Simulation summary

| Compound | Symmetry | Theory | Remark | E_mix (ref. In₆GaBi and Sn₆GaBi, both P4/mmm) [meV atom⁻¹] |
|---|---|---|---|---|
| InSn₅GaBi | P4/mmm | GAM | doubtful: it includes the strain energy of another functional's geometry | 5.997 |
| In₃Sn₃GaBi | Pmm2 | PBEsol+D3 | doubtful: it includes the strain energy of another functional's geometry | -9.155 |